When CaIn (Pm-3m) (-1% uniaxial strain along [111]) is calculated with PBE, the mean atomic volume is 28.8 Å³/atom.